DFT results

Formula; System; Functional; Remark; Result
interstitial H near the interface of amorphous Al2O3 on monolayer MoS2; 1.0 Å into the amorphous Al2O3 from interface 1, bonded to 1 O at charge +1, bonded to 1 S at charge -1; HSE06+D3(BJ); one site in one model; "total spin magnetisation in charge state +1 0.00 μB; shortest bond length of the H atom, to O, charge state +1 0.966 Å; IAO partial charge on H (charge state +1) 0.40 e"
N on Si's site with added H near the interface of SiO2 on Si0.75Ge0.25(001) strained to Si; distance from interface 1 into the Si0.75Ge0.25: 3.8 Å; HSE06; "one site in one model; the passivant doesn't stay bonded at the defect"; total spin magnetisation in charge state 0 0.00 μB
interstitial H atom close to the interface of amorphous HfO2 with single-layer WSe2; 4.0 Å from interface 1 in a-HfO2, bonded to 1 O for q = +1 and to 2 Hf for q = -1; HSE06+D3(BJ); one site in one model; "total spin magnetisation in charge state +1 0.00 μB; shortest bond length of the H atom, to O, charge state +1 0.991 Å; IAO partial charge on H (charge state +1) 0.36 e"
CH on Se's site in free-standing monolayer PdSe2 (pentagonal); -; HSE06; such sites, shapes and spins missed their lab check; "μ_spin, net, at charge +1 0.0 μB; μ_spin, net, at charge 0 1 μB; μ_spin, net, at charge -1 0.0 μB"
V_Ga near the interface of HfO2 with the (110) face of GaAs; site 1.1 Å inside GaAs from interface 2, where the lower (110) face of GaAs meets HfO2, with 3 As and 1 O nearest neighbours; HSE06; "one site in one model; the defect moves or rebonds away from this site"; "total spin magnetisation in charge state +1 0.00 μB; minimum arsenic–arsenic separation across the vacancy in the +1 charge state 2.61 Å"
interstitial H near the interface of HfO2 on Ge(001); 3.9 Å into the Ge from interface 1, the upper (001) face of Ge against HfO2, bonded to 1 Ge at charge +1, bonded to 1 Ge at charge -1; HSE06; one site in one model; "total spin magnetisation in charge state 0 1 μB; shortest bond length of the H atom, to Ge, charge state 0 1.682 Å; IAO partial charge on H (charge state 0) -0.07 e; maximum Hirshfeld spin moment on a single atom (Ge), charge state 0 0.27 μB"
interstitial F atom in the vicinity of the a-Al2O3/a-InGaZn4O7 interface; d = 0.1 Å from interface 1 into a-Al2O3, first shell: 1 Al / 1 Zn (charge +1), 2 Al (charge -1); HSE06; "one site in one model; the defect moves or rebonds away from this site"; "total spin magnetisation in charge state +1 0.00 μB; shortest bond length of the F atom, to Al, charge state +1 1.892 Å; IAO partial charge on F (charge state +1) -0.62 e"
interstitial carbon near the interface of nitridated SiO2 on 4H-polytype SiC(11-20); amorphous SiO2 side of interface 2, depth 5.3 Å, bound to 1 O and 1 Si in the +2 charge state, 1 O and 2 Si in the -1 state; HSE06; one site in one model; "total spin magnetisation in charge state +2 0.00 μB; shortest bond length of the C atom, to O, charge state +2 1.109 Å; IAO partial charge on C (charge state +2) 0.35 e"
As vacancy plus Cl close to the interface between Al2O3 and the cation-terminated (001) face of In0.5Ga0.5As; 2.0 Å into the In0.5Ga0.5As from interface 1, its upper cation-terminated (001) face against Al2O3; HSE06; one site in one model; "total spin magnetisation in charge state +1 1 μB; shortest bond length of the Cl atom, to Ga, charge state +1 2.433 Å; IAO partial charge on Cl (charge state +1) -0.19 e; maximum Hirshfeld spin moment on a single atom (In), charge state +1 0.37 μB"
O dangling bond (backed by one Al and one H) with F in place of the O near the interface of amorphous Al2O3 on monolayer WSe2; 0.8 Å into the a-Al2O3 from interface 2; HSE06+D3(BJ); "one site in one model; its depth differs with its charge"; "total spin magnetisation in charge state 0 0.00 μB; shortest bond length of the F atom, to Al, charge state 0 1.847 Å; IAO partial charge on F (charge state 0) -0.50 e"
defect complex of an oxygen vacancy and an added nitrogen atom near the a-ZrO2/a-Al2O3 heterointerface; 0.1 Å into the a-Al2O3 from interface 1; HSE06; one site in one model; "total spin magnetisation in charge state +4 1 μB; shortest bond length of the N atom, to O, charge state +4 1.287 Å; IAO partial charge on N (charge state +4) 0.10 e; maximum Hirshfeld spin moment on a single atom (N), charge state +4 0.48 μB"
Ga dangling bond (backed by three N) with the Ga replaced by Mg, near the interface of SiO2 on the polar faces of Al0.25Ga0.75N; in the Al0.25Ga0.75N layer, 0.6 Å from its metal-polar (0001) boundary with SiO2 (interface 1); HSE06; "one site in one model; a broken-symmetry spin state; its depth differs with its charge"; "total spin magnetisation in charge state +2 0.00 μB; shortest bond length of the Mg atom, to O, charge state +2 1.963 Å; IAO partial charge on Mg (charge state +2) 1.69 e; maximum Hirshfeld spin moment on a single atom (N), charge state +2 0.74 μB"
N on O's site near the interface of amorphous SiO2 on amorphous InGaZnO4; 6.5 Å into the amorphous InGaZnO4 from interface 1, at a site bonded to 1 Ga + 1 In + 1 Zn; HSE06; one site in one model; "total spin magnetisation in charge state +5 0.00 μB; shortest bond length of the N atom, to O, charge state +5 1.222 Å; IAO partial charge on N (charge state +5) 0.37 e"
gallium vacancy in the vicinity of the interface between a pseudomorphic Al0.25Ga0.75N layer and GaN(0001); 1.0 Å from interface 2 into the Al0.25Ga0.75N facing the N-polar (000-1) face of GaN, bonded to 4 N; HSE06; "one site in one model; a broken-symmetry spin state"; "total spin magnetisation in charge state +1 0.00 μB; minimum nitrogen–nitrogen separation across the vacancy in the +1 charge state 3.57 Å; maximum Hirshfeld spin moment on a single atom (N), charge state +1 -0.75 μB"
V_O carrying 2 extra H atoms near the HfSiO4/Si(001) heterointerface; 0.4 Å deep in a-HfSiO4 from interface 1 (top (001) surface of Si); HSE06; one site in one model; "total spin magnetisation in charge state +1 1 μB; maximum Hirshfeld spin moment on a single atom (Si), charge state +1 0.17 μB"
oxygen vacancy with an added hydrogen atom near the interface of monoclinic HfO2(001) deposited on amorphous SiO2; 2.0 Å into the a-SiO2 from interface 1; HSE06; "one site in one model; the passivant doesn't stay bonded at the defect"; "total spin magnetisation in charge state +3 0.00 μB; shortest bond length of the H atom, to O, charge state +3 0.963 Å; IAO partial charge on H (charge state +3) 0.43 e"
V_O–N complex near the HfO2/GaN(0001) interface; 0.8 Å inside the a-HfO2 layer, measured from interface 1 with the Ga-face (0001) of GaN; HSE06; one site in one model; "total spin magnetisation in charge state +1 0.00 μB; shortest bond length of the N atom, to O, charge state +1 1.459 Å; IAO partial charge on N (charge state +1) -0.52 e"
germanium vacancy close to the Ge(001)/GeO2 interface; 0.9 Å into the Ge from interface 1, at a site bonded to 2 Ge + 2 O; HSE06; "one site in one model; the carrier is trapped on other atoms nearby"; "total spin magnetisation in charge state -1 1 μB; closest O···Ge approach across the vacancy at charge state -1 1.78 Å; maximum Hirshfeld spin moment on a single atom (Ge), charge state -1 0.46 μB"
O monovacancy close to the am-SiO2/beta-Ga2O3(010) heterointerface; interface 1, depth 1.5 Å into a-SiO2, 2 silicon neighbors; HSE06; one site in one model; "total spin magnetisation in charge state 0 0.00 μB; minimum silicon–silicon separation across the vacancy in the 0 charge state 2.48 Å"
N on O's site with added H near the interface of amorphous Al2O3 on bixbyite In2O3(001); 7.2 Å into the bixbyite In2O3 from interface 1; HSE06; "one site in one model; the passivant doesn't stay bonded at the defect; its depth differs with its charge"; "total spin magnetisation in charge state +5 1 μB; maximum Hirshfeld spin moment on a single atom (N), charge state +5 0.56 μB"
V_O–2H complex near the interface of a-HfO2 on a-Al2O3; 0.1 Å into the a-Al2O3 from interface 1; HSE06; "one site in one model; the passivant doesn't stay bonded at the defect"; "total spin magnetisation in charge state +3 1 μB; maximum Hirshfeld spin moment on a single atom (Hf), charge state +3 0.39 μB"
V_N–H complex near the Al2SiO5/GaN(0001) interface; Al2SiO5/GaN interface 1, gallium-polar (0001) orientation of the GaN, 1.5 Å into the GaN; HSE06; "one site in one model; the passivant doesn't stay bonded at the defect; its depth differs with its charge"; "total spin magnetisation in charge state +4 0.00 μB; shortest bond length of the H atom, to O, charge state +4 0.987 Å; IAO partial charge on H (charge state +4) 0.41 e"
one O2 molecule on free-standing graphene with an O_4V_2 defect (a divacancy whose 4 rim atoms are O); at its physisorption site; HSE06-D3(BJ) on r2SCAN+rVV10 geometries; -; M_tot (spin) 2 μB
single oxygen vacancy near the interface between (100)-oriented orthorhombic Hf0.5Zr0.5O2 and the amorphous Al2O3 beneath it; interface 2, depth 5.1 Å into a-Al2O3, 3 aluminum neighbors; HSE06; one site in one model; "total spin magnetisation in charge state 0 0.00 μB; minimum aluminum–aluminum separation across the vacancy in the 0 charge state 2.79 Å"
V_O near the a-La2O3/a-SiO2 interface; interface 2, depth 3.3 Å into a-SiO2, 2 silicon neighbors; HSE06; one site in one model; "total spin magnetisation in charge state 0 0.00 μB; minimum silicon–silicon separation across the vacancy in the 0 charge state 2.38 Å"
defect complex of an oxygen vacancy and an added sulfur atom near the a-Al2O3/a-InGaZnO4 heterointerface; 2.4 Å into the a-InGaZnO4 from interface 1; HSE06; "one site in one model; the passivant doesn't stay bonded at the defect"; "total spin magnetisation in charge state +6 0.00 μB; shortest bond length of the S atom, to O, charge state +6 1.508 Å; IAO partial charge on S (charge state +6) 1.69 e"
Te on Si's site near the interface of pseudomorphic Si0.75Ge0.25 on Si(001); 2.1-Å depth into Si0.75Ge0.25 relative to interface 1, bonded to 4 Si atoms; HSE06; one site in one model; "total spin magnetisation in charge state +2 0.00 μB; shortest bond length of the Te atom, to Si, charge state +2 2.615 Å; IAO partial charge on Te (charge state +2) 0.38 e"
interstitial H near the interface of Al2O3 on Al0.25Ga0.75N(0001); 4.8 Å into the amorphous Al2O3 from interface 1, the Ga face, (0001), of Al0.25Ga0.75N against Al2O3, bonded to 1 O at charge +1, bonded to 1 Al at charge -1; HSE06; "one site in one model; the H stays a proton, with its electrons on the stack's own atoms"; "total spin magnetisation in charge state 0 1 μB; shortest bond length of the H atom, to O, charge state 0 0.967 Å; IAO partial charge on H (charge state 0) 0.37 e; maximum Hirshfeld spin moment on a single atom (Al), charge state 0 0.26 μB"
defect complex of an oxygen vacancy and an added nitrogen atom near the a-ZrO2/a-SiO2 heterointerface; 0.3 Å into the a-ZrO2 from interface 1; HSE06; one site in one model; "total spin magnetisation in charge state +4 1 μB; shortest bond length of the N atom, to O, charge state +4 1.261 Å; IAO partial charge on N (charge state +4) 0.06 e; maximum Hirshfeld spin moment on a single atom (N), charge state +4 0.46 μB"
N vacancy with added H near the interface of Si3N4 on the polar faces of Al0.25Ga0.75N; interface 1, a-Si3N4 on the metal face of Al0.25Ga0.75N(0001), 1.2 Å into the Si3N4; HSE06; "one site in one model; the passivant doesn't stay bonded at the defect; its depth differs with its charge"; "total spin magnetisation in charge state +3 1 μB; shortest bond length of the H atom, to N, charge state +3 1.029 Å; IAO partial charge on H (charge state +3) 0.30 e; maximum Hirshfeld spin moment on a single atom (Si), charge state +3 0.29 μB"
an O vacancy near the interface of ZrO2/SiO2 on Si(001); 1.7 Å into the amorphous SiO2 from interface 3, the second interface of SiO2 with ZrO2, at a site bonded to 2 Si; HSE06; one site in one model; "total spin magnetisation in charge state 0 0.00 μB; minimum silicon–silicon separation across the vacancy in the 0 charge state 2.50 Å"
H-decorated O vacancy close to the interface of SiO2 on Si(001); 0.3 Å deep in Si, measured from interface 1; HSE06; one site in one model; "total spin magnetisation in charge state -1 0.00 μB; shortest bond length of the H atom, to Si, charge state -1 1.702 Å; IAO partial charge on H (charge state -1) -0.28 e"